Simulation summary

When W2S3Se (Cm) is calculated with HSE06, the calculated band gap is 1.41 eV. When the (010) surface of Co2Si (Pnma) (7.4 Å film) is calculated with PBE, the net magnetic moment is 0.55 μB/atom.